First-principles data

We ran rSCAN on CaZrCo₂ [P4/mmm, tetragonal] (using the CaZrIr₂ cell parameters) and found that its net magnetic moment μ is 0.31 μB/atom.
When NiO [R3̄m, rhombohedral] (-2.25% strain along the [112̄0] axis, no transverse cell relaxation) is calculated with MS0, the net magnetic moment μ is 0.00 μB/atom.
We ran MS0 on Ruddlesden-Popper Sr₃Fe₂O₆ [I4/mmm, tetragonal] (shear strain of +4.5% between the [001] and [110] directions) (remark: not the ground state) and found that its net magnetic moment μ is 0.85 μB/atom.
We ran PBEsol on CoRuF6 [R-3] (at 3 GPa) and found that its net magnetic moment μ is 0.62 μB/atom.